amorphous Ga-Zn mixed oxide with a molar Ga-to-Zn ratio of 1:5, Zn atom (bonded to 4 O at 1.98 to 2.07 Å), defect-free, quenched sample 6 / LAK on r2SCAN geometries (remark: such values missed their lab check; a learned potential made the glass) / QCC C_Q for Zn-67: 14.4 MHz
amorphous mixed oxide of indium, gallium and zinc in the atomic proportions 1:1:4, Zn atom (with a share of the trapped electrons; neighbours O at 1.95, 2.03 and 2.05 Å; nearest metal Ga at 2.41 Å; 2.92 Å from the defect) at an O vacancy holding one H (charge -1; as H on metal; the missing O was bonded to 2 Ga and 2 Zn; nearest metals Zn at 1.3 Å, Ga at 1.9 Å, Ga at 2.4 Å, Zn at 2.5 Å and Zn at 2.9 Å) / LAK on r2SCAN geometries (remark: such values missed their lab check; a learned potential made the glass; metals trap two of the electrons, and in HSE06 such forms are almost never as stable as charge +1) / QCC C_Q for Zn-67: 26.1 MHz / asymmetry parameter η of the electric field gradient tensor: 0.36
amorphous mixed oxide of indium, gallium and zinc in the atomic proportions 1:3:6, Zn atom (bonded to 4 O at 1.96 to 2.04 Å), defect-free, quenched sample 6 / LAK on r2SCAN geometries (remark: such values missed their lab check; a learned potential made the glass) / QCC C_Q for Zn-67: 20.4 MHz
amorphous In-Zn oxide (In:Zn = 1:2), Zn atom (bonded to 4 O; 3.45 Å from the defect) at an O vacancy with one H 2.9 Å away (charge -1; as H on metal; the missing O was bonded to 1 In and 3 Zn; the metals nearest to the vacant site are Zn at 1.5 Å, Zn at 1.6 Å, Zn at 1.9 Å, In at 2.7 Å and In at 2.9 Å) / LAK on r2SCAN geometries (remark: such values missed their lab check; a learned potential made the glass; metals trap two of the electrons, and in HSE06 such forms are almost never as stable as charge +1) / QCC C_Q for Zn-67: -11.2 MHz
amorphous mixed oxide of indium, gallium and zinc in the atomic proportions 2:1:1, Zn atom (bonded to 3 O; to 4 O without the defect; 2.86 Å from the defect) at interstitial H (charge -1; as H on metal; nearest metals In at 1.8 Å, In at 2.7 Å, Zn at 2.8 Å, Zn at 2.9 Å and Zn at 3.5 Å) / LAK on r2SCAN geometries (remark: such values missed their lab check; a learned potential made the glass; usually not the lowest form at this charge; the sign means little, as η is near 1) / QCC C_Q for Zn-67: -46.9 MHz
amorphous Ga-Zn mixed oxide with a molar Ga-to-Zn ratio of 2:1, Zn atom (bonded to 4 O; 2.47 Å from the defect) at an O vacancy holding one H (charge -1; as H on metal; the missing O was bonded to 3 Ga; nearest metals Ga at 1.7 Å, Ga at 1.8 Å, Ga at 2.2 Å, Zn at 2.9 Å and Ga at 3.1 Å) / LAK on r2SCAN geometries (remark: such values missed their lab check; a learned potential made the glass; metals trap two of the electrons) / QCC C_Q for Zn-67: 28.7 MHz
amorphous mixed oxide of indium, gallium and zinc in the atomic proportions 3:1:1, Zn atom (bonded to 4 O and 1 H; to 4 O without the defect; 1.99 Å from the defect) at an O vacancy with one H 2.2 Å away (charge -1; as H on metal; the missing O was bonded to 4 In; the metals nearest to the vacant site are In at 1.8 Å, In at 2.0 Å, In at 2.4 Å, In at 2.6 Å and In at 3.7 Å) / r²SCAN (remark: such values missed their lab check; a learned potential made the glass; it may ionize in a larger cell; metals trap two of the electrons, and in HSE06 such forms are almost never as stable as charge +1) / QCC C_Q for Zn-67: -14.1 MHz / asymmetry parameter η of the electric field gradient tensor: 0.27
amorphous Ga-Zn mixed oxide with a molar Ga-to-Zn ratio of 1:1, Zn atom (bonded to 4 O; 3.92 Å from the defect) at an O vacancy holding two H (charge 0; as two H on metals; the missing O was bonded to 2 Ga and 1 Zn; nearest metals Ga at 1.7 Å, Ga at 2.9 Å, Ga at 3.1 Å, Zn at 3.6 Å and Ga at 3.7 Å) / HSE06 on r2SCAN geometries (remark: such values missed their lab check; a learned potential made the glass; includes a lasting rearrangement of the glass) / QCC C_Q for Zn-67: 12.6 MHz
amorphous Ga-Zn mixed oxide with a molar Ga-to-Zn ratio of 1:2, Zn atom (bonded to 4 O at 1.91 to 2.10 Å), defect-free, quenched sample 4 / r2SCAN with semicore states (remark: such values missed their lab check; a learned potential made the glass) / QCC C_Q for Zn-67: 35.3 MHz
amorphous mixed oxide of indium, gallium and zinc in the atomic proportions 1:2:1, Zn atom (bonded to 4 O; 2.09 Å from the defect) at an O vacancy (charge +2; the missing O was bonded to 1 In, 1 Ga and 1 Zn; nearest metals Ga at 1.9 Å, Zn at 2.1 Å, In at 3.0 Å, In at 3.1 Å and In at 3.4 Å) / r²SCAN (remark: such values missed their lab check; a learned potential made the glass; the structure isn't a minimum in HSE06; includes a lasting rearrangement of the glass) / QCC C_Q for Zn-67: 33.9 MHz / asymmetry parameter η of the electric field gradient tensor: 0.66
amorphous In-Ga-Zn oxide (In:Ga:Zn = 1:1:2), Zn atom (bonded to 4 O at 1.91 to 2.06 Å) (the lower in coupling of 2 such), defect-free, quenched sample 7 / LAK on r2SCAN geometries (remark: such values missed their lab check; a learned potential made the glass; the sign means little, as η is near 1) / QCC C_Q for Zn-67: 20.1 MHz
amorphous mixed oxide of indium, gallium and zinc in the atomic proportions 2:1:3, Zn atom (bonded to 4 O; 3.66 Å from the defect) at an O vacancy (charge +2; the missing O was bonded to 1 In, 1 Ga and 2 Zn; nearest metals Zn at 2.1 Å, Zn at 2.3 Å, In at 2.4 Å, Ga at 2.4 Å and Zn at 3.3 Å) / HSE06 on r2SCAN geometries (remark: such values missed their lab check; a learned potential made the glass) / QCC C_Q for Zn-67: 16.3 MHz
amorphous mixed oxide of indium, gallium and zinc in the atomic proportions 5:1:6, Zn atom (with a share of the trapped electrons; neighbours O at 2.05, 2.13 and 2.17 Å; nearest metal Zn at 2.60 Å; 1.56 Å from the defect) at an O vacancy (charge 0; the missing O was bonded to 4 Zn; nearest metals Zn at 1.5 Å, Zn at 1.6 Å, Zn at 1.7 Å, Zn at 2.9 Å and Zn at 3.2 Å) / r²SCAN (remark: such values missed their lab check; a learned potential made the glass) / QCC C_Q for Zn-67: 19.8 MHz / asymmetry parameter η of the electric field gradient tensor: 0.25
amorphous In-Zn oxide (In:Zn = 1:5), Zn atom (bonded to 4 O; 3.58 Å from the defect) at an O vacancy holding one H (charge +1; as H on metal; the missing O was bonded to 2 In and 2 Zn; nearest metals Zn at 1.9 Å, In at 2.2 Å, In at 2.4 Å, Zn at 2.7 Å and Zn at 3.6 Å) / LAK on r2SCAN geometries (remark: such values missed their lab check; a learned potential made the glass) / QCC C_Q for Zn-67: 15.9 MHz
amorphous In-Zn mixed oxide with a molar In-to-Zn ratio of 2:1, Zn atom (bonded to 4 O; 3.92 Å from the defect) at an O vacancy (charge 0; the missing O was bonded to 3 In and 1 Zn; nearest metals In at 1.7 Å, In at 2.2 Å, Zn at 2.3 Å, In at 2.7 Å and Zn at 3.4 Å) / LAK on r2SCAN geometries (remark: such values missed their lab check; a learned potential made the glass; it may ionize in a larger cell) / QCC C_Q for Zn-67: 24.8 MHz
amorphous mixed oxide of indium, gallium and zinc in the atomic proportions 4:1:1, Zn atom (bonded to 4 O; 2.43 Å from the defect) at interstitial H (charge +1; as a hydroxyl; nearest metals Zn at 2.4 Å, Ga at 2.5 Å, In at 2.6 Å, In at 2.8 Å and In at 2.9 Å) / r²SCAN (remark: such values missed their lab check; a learned potential made the glass; the sign means little, as η is near 1) / QCC C_Q for Zn-67: -20.7 MHz / asymmetry parameter η of the electric field gradient tensor: 0.98